At the LAK on r2SCAN geometries level, an O atom (bonded to 1 In, 1 Ga and 1 Zn; 2.79 Å from the defect) at an O vacancy holding one H (charge +1; as H on metal; the missing O was bonded to 1 In, 1 Ga and 2 Zn; nearest metals Zn at 1.7 Å, Zn at 1.8 Å, Ga at 2.1 Å, In at 3.0 Å and Zn at 3.2 Å) in InGaZnO4 (amorphous, quench rate = 3 K/ps) (remark: such values missed their lab check; a learned potential made the glass; includes a lasting rearrangement of the glass; the sign means little, as η is near 1) shows a quadrupole coupling C_Q of ¹⁷O of -5.12 MHz.